Simulation summary

tetragonal STO, Mg atom occupying a Ti lattice site next to an O monovacancy, charge +1, spin 1/2, on the O site with 4 Sr and 2 Ti at a mean 2.49 Å, about C1 symmetry, nucleus: Sr with 12 O at 2.63 to 2.93 Å, 2.89 Å from the atom with the most spin by r2SCAN on HSE06 geometries (remark: this charge is never the stable one; some of the distortion may be the host's own; the isotropic part lacks core polarization) → isotropic ⁸⁷Sr hyperfine coupling a 3.55 MHz, axial ⁸⁷Sr hyperfine coupling b (A∥ = a + 2b) 0.18 MHz